DFT results

crystal & space group & case & functional & remark & result \\
\hline
YAlO$_{3}$ & Pnma, orthorhombic & Mo dopant on an Al site, substituted fraction x = 1/8 & HISS & doubtful: differences from other cells or methods may come from unequal k-meshes, smearings or other settings & largest single-site spin moment (m$_{max}$) 1.868 μ_B \\
NiCO$_{5}$ & P1, triclinic & - & HSE06 hybrid DFT & doubtful: the run may have ended in a false, metastable or unconverged electronic or spin state & largest single-site spin moment (m$_{max}$) 1.627 μ_B; hole effective mass m$_{h}$* harmonically averaged over directions 2.689 m_e \\
Ga$_{5}$AlNP$_{5}$ & Pm, monoclinic & neutral Ga-site vacancy (site 5 of 5), 24 atoms/cell & PBEsol+D3(BJ) & - & largest single-site spin moment (m$_{max}$) 0.447 μ_B \\
ZrTiNb$_{2}$I$_{12}$ & C2/m, monoclinic & - & HSE06+D3(BJ) & - & largest single-site spin moment (m$_{max}$) 1.145 μ_B \\
KAgCO$_{3}$ & Pcca, orthorhombic & neutral C-site vacancy, 24 atoms/cell & r2SCAN meta-GGA & doubtful: two programs disagree under PBEsol & largest single-site spin moment (m$_{max}$) 0.976 μ_B \\
CaGe2O5 & P-1 & C substituting for O (site 4 of 5), 5% C & DFT (PBEsol) & doubtful: two programs disagree under PBEsol & largest single-site spin moment (m$_{max}$) 0.999 μ_B \\
Ga2AlAsSe3 & Cm & Hg substituting for Al, 1 in 6 & r2SCAN meta-GGA & doubtful: the run may have ended in a false, metastable or unconverged electronic or spin state & largest single-site spin moment (m$_{max}$) 0.125 μ_B \\
AuCoF$_{6}$ & - & isolated sheet & BEEF-vdW & - & largest single-site spin moment (m$_{max}$) 2.988 μ_B \\
Na6Ag6Mn6Te11S & P31m & - & HLE17 & not the ground state & largest single-site spin moment (m$_{max}$) 4.501 μ_B \\
CoOsF6 & R-3 & (11-20) surface, 10.4 Å film & r2SCAN meta-GGA & - & largest single-site spin moment (m$_{max}$) 2.704 μ_B \\
Ba$_{8}$Te$_{4}$PS$_{15}$ & Cm, monoclinic & - & r2SCAN meta-GGA & - & largest single-site spin moment (m$_{max}$) 0.338 μ_B \\
rhombohedral LaAlO$_{3}$ & - & Ta dopant on an Al site, substituted fraction x = 1/8 & mBEEF & doubtful: differences from other cells or methods may come from unequal k-meshes, smearings or other settings & largest single-site spin moment (m$_{max}$) 1.009 μ_B \\
CrOCl & Pmmn, orthorhombic & isolated sheet, 1L & LDA+U & - & largest single-site spin moment (m$_{max}$) 2.906 μ_B \\
Gd2Ge2O7 & C2/m & - & r2SCAN meta-GGA & - & largest single-site spin moment (m$_{max}$) 6.751 μ_B \\
Cs$_{2}$NiP$_{2}$S$_{6}$ & P2$_{1}$/c, monoclinic & - & r2SCAN+rVV10 & - & largest single-site spin moment (m$_{max}$) 1.454 μ_B \\
Pu3Ga & Pm-3m & (111) surface, 10.3 Å film & DFT-LDA & not the ground state; doubtful: differences from other cells or methods may come from unequal k-meshes, smearings or other settings & largest single-site spin moment (m$_{max}$) 4.916 μ_B \\
Cs$_{2}$InCrBr$_{6}$ & Fm$\bar{3}$m, cubic & - & DFT-LDA & not the ground state & largest single-site spin moment (m$_{max}$) 3.278 μ_B \\
MnPtCuAl(110) & F$\bar{4}$3m, cubic & 4.2 Å thick film & r2SCAN meta-GGA & - & largest single-site spin moment (m$_{max}$) 4.319 μ_B \\
Pb$_{2}$RuBiO$_{6}$(001) & P2$_{1}$/c, monoclinic & 16.6 Å thick film & HSE06 hybrid DFT & not the ground state & largest single-site spin moment (m$_{max}$) 1.698 μ_B \\
MnSe & Pmm2, orthorhombic & - & DFT (PBEsol) & - & largest single-site spin moment (m$_{max}$) 3.623 μ_B \\
MnPt$_{3}$O$_{8}$ & R$\bar{3}$m, rhombohedral & isolated sheet, 2-layer-thick film & r2SCAN meta-GGA & not the ground state & largest single-site spin moment (m$_{max}$) 2.973 μ_B \\
VAlF$_{5}$(001) & Immm, orthorhombic & 11.3 Å thick film & DFT (PBEsol) & - & largest single-site spin moment (m$_{max}$) 2.332 μ_B \\
FeWO$_{4}$Cl & P4/nmm, tetragonal & - & r2SCAN+rVV10+SOC & not the ground state & largest single-site spin moment (m$_{max}$) 4.081 μ_B; maximum absolute site-resolved orbital moment m$_{orb}$ 0.005 μ_B \\
CaIrO$_{3}$ & - & film with its surfaces parallel to the (001) planes, approximately 10 Å thick, with Se on the outermost O sites & HSE06 hybrid DFT & - & largest single-site spin moment (m$_{max}$) 0.530 μ_B \\